Computed values

adsorbate-free Cu (111) facet, Al atom (in C3H11AlN; bonded to 2 H and N, and to 3 Cu of the surface) of reacted AlH3(NMe3) (split into C3H11AlN (on Cu) and H (on Cu)), surface concentration Γ = 1.14 nm⁻² / r2SCAN on r2SCAN+rVV10 geometries (remark: other products may be lower) / Bader charge of Al (ground state) 2.01 e / Bader charge of Al (with the core hole, counting its charge) 1.29 e / adsorbate's gain of Bader electrons with the core hole (which overstates the charge transfer) 1.36
Cl-terminated Si(100)-(2×1) (one Cl per dimer atom), Br atom (bonded to Si of the surface) of reacted HfBr4 (split into Br3ClHf (with Cl from the slab, with no bond to the surface) and Br (on Si)), surface concentration Γ = 0.85 nm⁻² / HSE06 ΔSCF on r2SCAN+rVV10 geometries (remark: not checked against measurements; other products may be lower) / core-level Br 3d5/2 binding-energy shift (relative to Br bonded to Hf in gaseous HfBr4) -1.52 eV
NH* + O* → OH* + N* on the silicon-terminated (10$\bar{1}$2) surface of TaSi$_{2}$ / harmonic transition-state theory on RPBE//rev-vdW-DF2 (remark: the surface itself rearranges) / log10 of the forward rate constant in s⁻¹ (200 °C, per site at unit coverages) 1.7 / log10 of the forward rate constant in s⁻¹ (300 °C, per site at unit coverages) 3.7 / log10 of the forward rate constant in s⁻¹ (400 °C, per site at unit coverages) 5.1 / log10 of the backward rate constant in s⁻¹ (300 °C, per site at unit coverages) 10.8
methylated a-SiO$_{2}$ representing SiOCH, with surface densities of 2.8 nm⁻² for Si-CH$_{3}$ and 1.4 nm⁻² for OH, NH3 adsorbed on a full inhibitor layer of bis(dimethylamino)dimethylsilane (bound by SiMe2(NMe2)2 + H* → SiC4H12N* + C2H7N; 0.7 per nm²), in-plane cell area 1.45 nm², pressure of the gas 10 Pa / transition-state theory on optB88-vdW//r2SCAN+rVV10 (remark: r2SCAN+rVV10 missed its lab check on layers' densities and losses; one patch of a glass that a learned potential made; the slab may have a lower form) / log10 of the equilibrium fractional coverage by the intact molecule, ignoring reactions (250 °C) -6.4
gas-phase reaction Ta(NEt)(OMe)3 → Ta(NEt)(OMe)2 + OMe / ωB97M-V//PBE0-D3(BJ) (remark: not checked against measurements) / bond dissociation enthalpy at 298 K 462.9 kJ/mol / Gibbs energy of reaction at 298 K and 1 bar 409 kJ/mol / Gibbs energy of reaction at 500 K and 1 bar 370 kJ/mol / Gibbs energy of reaction at 700 K and 1 bar 332 kJ/mol
a Ge dangling bond (backed by three O) with added F near the interface of nitrided GeO2 on Ge(001), 5.1 Å into the amorphous GeO2 from interface 1 / r²SCAN (remark: one site in one model; the site was built around H, so may be tight; a lower structure may be missing; not checked against measurements) / binding energy (positive if bound) relative to interstitial F 5.2 Å into the amorphous GeO2 (Fermi level at the CBM of Ge) 1.02 eV
Ti (P63/mmc), H trapped at a vacancy, H next to 5 Ti, including the vacancy's formation, H taken from H2 gas / RPBE on rescaled r2SCAN geometries (remark: not checked against measurements) / solution energy (without zero-point energy) 1.51 eV / solution energy (with zero-point energy from r2SCAN) 1.57 eV
interstitial chlorine in amorphous indium zinc oxide (In:Zn = 5:1), site where it relaxes to chloride at q = -1, with Cl–In bonds of 2.55 and 2.89 Å, Fermi level at the CBM, referenced to ½Cl$_{2}$ / HSE06 (relaxed in HSE06) (remark: a learned potential made the glass; not checked against measurements; one site in one model) / formation energy (charge -1) -0.60 eV
amorphous In-Ga-Zn-O (In:Ga:Zn = 4:2:3), Zn atom (bonded to 4 O at 1.98 to 2.06 Å), defect-free, melt-quenched sample 1 / r²SCAN (remark: such values missed their lab check; a learned potential made the glass) / quadrupole coupling C_Q of ⁶⁷Zn -12.0 MHz / field-gradient asymmetry η 0.82
Pca2₁ HfO$_{2}$ with 12.5% Ce on the cation sites, no applied stress, one SQS realization with cell contents Hf$_{28}$Ce$_{4}$O$_{64}$ / LDA / lattice constant a 5.218 Å / lattice constant b 5.032 Å / lattice constant c 5.060 Å
In$_{2}$O$_{3}$ in the amorphous state, In atom (bonded to 6 O; 3.68 Å from the defect) at interstitial H (charge -1; as H on metal; nearest metals In at 1.9 Å, In at 2.0 Å, In at 2.9 Å, In at 3.1 Å and In at 3.1 Å) / HSE06 on r2SCAN geometries (remark: such values missed their lab check, which had only other elements; a learned potential made the glass; usually not the lowest form at this charge) / quadrupole coupling C_Q of ¹¹⁵In 215 MHz
gaseous Zr(NEtMe)2, name: bis(ethylmethylamido)zirconium / binary-encounter-Bethe (BEB) theory on Hartree-Fock orbitals with an ωB97M-V threshold (remark: not checked against measurements; Hartree-Fock's electronic state may differ from DFT's; a ground state's spin is unsure; spin-contaminated) / total electron-impact ionization cross section at 50 eV 25.0 Å² / total electron-impact ionization cross section at 70 eV 26.2 Å² / total electron-impact ionization cross section at 100 eV 25.3 Å² / total electron-impact ionization cross section at 200 eV 19.9 Å² / total electron-impact ionization cross section at 500 eV 11.6 Å² / total electron-impact ionization cross section at 1000 eV 7.03 Å²
4H-SiC (P63mc), O on C's site next to interstitial F, in its lowest form at each charge / r²SCAN (remark: not checked against measurements) / relaxation volume (charge +1, Fermi level at the valence band top) 9.7 Å³ / relaxation volume (charge +1, Fermi level at the conduction band bottom) 10.1 Å³ / slope of the formation energy with tensile biaxial strain in the (001) plane (charge +1, Fermi level at the valence band top) -270 meV/% / slope of the formation energy with tensile strain under uniaxial stress along [100] (charge +1, Fermi level at the valence band top, minimum over orientations) -157 meV/% / slope of the formation energy with tensile strain under uniaxial stress along [100] (charge +1, Fermi level at the valence band top, maximum over orientations) -9 meV/%
amorphous In-Ga-Zn-O (In:Ga:Zn = 1:1:2), O atom (bonded to 2 Ga and 1 Zn; 2.99 Å from the defect) at an O vacancy (charge 0; the missing O was bonded to 1 In and 2 Ga; nearest metals Ga at 1.5 Å, Ga at 1.6 Å, In at 2.3 Å, Zn at 3.1 Å and Ga at 3.4 Å) / LAK on r2SCAN geometries (remark: such values missed their lab check; a learned potential made the glass) / quadrupole coupling C_Q of ¹⁷O -4.30 MHz
Cl⁻ + MoO$_{2}$⁺ ion-pair channel of gas-phase MoO$_{2}$Cl under electron impact / CCSD(T)//ωB97X-D3(BJ) (remark: not checked against measurements; some of this molecule's thresholds have a large triples correction) / thermochemical threshold energy at 0 K 9.54 eV
pristine (001) facet of C54-type TiSi$_{2}$, O atom (bonded to C and Al, and to Ti of the surface) of intact adsorbed AlMe2(OiPr), surface concentration Γ = 0.64 nm⁻² / r2SCAN ΔSCF on r2SCAN+rVV10 geometries (remark: not checked against measurements; the thin slab distorts; the surface is metastable, as it has a lower form; a bond of the surface opens) / core-level O 1s binding-energy shift (relative to O bonded to C and Al in gaseous AlMe2(OiPr), after adding the adsorbate-free surface's work function) -1.18 eV / initial-state part of the O 1s shift (relative to O bonded to C and Al in gaseous AlMe2(OiPr), after adding the adsorbate-free surface's work function) 1.30 eV / final-state (screening) part of the O 1s shift (relative to O bonded to C and Al in gaseous AlMe2(OiPr), after adding the adsorbate-free surface's work function) -2.48 eV